First-principles data

[DFT (r2SCAN)] Cu2FePd5 (Fmm2): number of 3d electrons per iron atom in filled states = 6.3, occupied Fe 3d band center relative to the Fermi level = -4.02 eV, number of 4d electrons per palladium atom in filled states = 9.4, occupied Pd 4d band center relative to the Fermi level = -2.84 eV, number of 3d electrons per copper atom in filled states = 9.8, occupied Cu 3d band center relative to the Fermi level = -2.17 eV
[r²SCAN+rVV10] Hf2MgNa2Te6 (C2/m): number of 5d electrons per hafnium atom in filled states = 2.7, number of 5s electrons per tellurium atom in filled states = 1.8, occupied Te 5s band centre relative to the VBM = -10.88 eV, number of 5p electrons per tellurium atom in filled states = 4.8, occupied Te 5p band centre relative to the VBM = -2.43 eV